With r²SCAN+rVV10//rev-vdW-DF2, we obtain for the reaction CF3C(O)CC(CF3)O* → CF2C(O)CC(CF3)O* + F* on Ir(211) (remark: not checked against measurements) a reaction energy (each species adsorbed separately) of -0.38 eV.

With optB88-vdW//r²SCAN+rVV10, we obtain for the reaction SiH3(nBu) → C4H11Si* + H* (by C-H scission, with the H going to the surface's N; SiH3(nBu) = butylsilane) on TiN (100), bare (1.16 nm² cell) (remark: not checked against measurements) a reaction energy (from the separated reactants to the adsorbed products, with the surface annealed) of 0.06 eV.

Calculations on the reaction MoCl5 → MoCl5* (in which the surface's Si-Si bond parts) on Si(100)-(2×1), with one H on each dimer atom (1.18 nm² cell) with rev-vdW-DF2//r²SCAN+rVV10 (remark: not checked against measurements; other bonds change too) yield a reaction energy (from the separated reactants to the adsorbed products) of -0.06 eV.

With rev-vdW-DF2, we obtain for the reaction Mo((CH3)3CN)* → Mo* + (CH3)3CN* on Mo/Si-terminated tetragonal MoSi2(110) (remark: this method puts whole depositions too far uphill) a reaction energy (each species adsorbed separately) of -0.18 eV.

Calculations on the elementary step RuOF* + * → RuO* + F* on Ru(0001) with rev-vdW-DF2 (remark: this method puts whole depositions too far uphill) yield a reaction energy (each species adsorbed separately) of 0.42 eV.

Calculations on SiF2N(CH3)2* → SiFN(CH3)2* + F* on the Si-terminated TaSi2(10-12) surface with r²SCAN+rVV10//rev-vdW-DF2 (remark: not checked against measurements) yield a reaction energy (each species adsorbed separately) of 0.68 eV.

With HSE06-D3(BJ)//r²SCAN+rVV10, we obtain for the reaction O-H* + MoCl5 → O-MoCl4* + HCl at a full inhibitor layer of ethanol (bound by EtOH + OH* → C2H5O* + H2O; 5.9 per nm²), less one molecule per cell, on amorphous HfO2 with 6.7 OH/nm² (1.19 nm² cell) (remark: not checked against measurements; one patch of a glass that a learned potential made; the separated products may be too high) a reaction energy (from the separated reactants to the separated products) of -0.04 eV.

With rev-vdW-DF2//r²SCAN+rVV10, we obtain for the reaction Cl* + H* → HCl(g) (recombinative desorption) at neighbouring atoms of two dimers in one row (Si-Cl and Si-H) on otherwise clean Si(001)-2×1 with one Sn atom as the first atom's dimer partner (2.36 nm² cell) (remark: not checked against measurements) a reaction energy (to the separated products) of 2.49 eV.

With r²SCAN+rVV10, we obtain for the reaction O-H* + MoCl5 → O-MoCl4* + HCl at a full inhibitor layer of trimethoxy(propyl)silane (bound by Si(nPr)(OMe)3 + H* → SiC5H13O2* + CH4O; 2.0 per nm²) on amorphous TiO2 with 4.1 OH/nm² (1.46 nm² cell) (remark: not checked against measurements; one patch of a glass that a learned potential made; the separated products may be too high) a reaction energy (from the separated reactants to the separated products) of 0.17 eV.

Calculations on the elementary step Ti(CH3)Cl* → TiCl* + CH3* over the Si termination of C49-TiSi2(021) indexed with a < c < b with rev-vdW-DF2 (remark: this method puts whole depositions too far uphill) yield a reaction energy (each species adsorbed separately) of -0.77 eV.

With optB88-vdW//rev-vdW-DF2, we obtain for AlCl3I* → AlCl2I* + Cl* on the Al-terminated Al3Ta(110) surface (remark: this method puts whole depositions too far uphill) a reaction energy (each species adsorbed separately) of -0.73 eV.

With RPBE//rev-vdW-DF2, we obtain for the reaction Mo(cyclo[CCHCHCHCHCH])(C6H6)* → Mo(C6H6)* + cyclo[CCHCHCHCHCH]* on Mo(110) (remark: this method puts whole depositions too far uphill) a reaction energy (each species adsorbed separately) of 0.27 eV.

Calculations on scission of surface-bound CCC into surface-bound C2 and a carbon adatom on the Al termination of Al3Ti(110) with optB88-vdW//rev-vdW-DF2 (remark: not checked against measurements) yield a reaction energy (each species adsorbed separately) of 1.57 eV.

With RPBE//r²SCAN+rVV10, we obtain for the reaction In (adatom) + Al (top layer) → In (top layer) + Al (adatom) (an adatom's exchange into the top layer) on clean AlN (11-20) facet (1.07 nm² cell) (remark: not checked against measurements) a reaction energy of 3.20 eV and a reaction energy (to the product, at the best site found) of 2.81 eV.

With rev-vdW-DF2//r²SCAN+rVV10, we obtain for the reaction Mo(cht)(CO)3 → Mo(cht)(CO)2* + CO (Mo(cht)(CO)3 = tricarbonyl(cycloheptatriene)molybdenum) at a full inhibitor layer of butanal (bound by butanal → C4H8O*; 0.9 per nm²) on a-Si3N4 surface bearing 4.3 NH2 groups and 4.3 NH groups per nm² (1.16 nm² cell) (remark: not checked against measurements; its edge-sharing tetrahedra may be unusually reactive; one patch of a glass that a learned potential made; the slab has a lower form) a reaction energy (from the separated reactants to the adsorbed products) of 0.11 eV and a reaction energy (from the separated reactants to the separated products) of 0.32 eV.

Calculations on SiHF3* → SiHF2* + F* on the Si-terminated Mo3Si(110) surface with optB88-vdW//rev-vdW-DF2 (remark: not checked against measurements) yield a reaction energy (each species adsorbed separately) of 0.00 eV.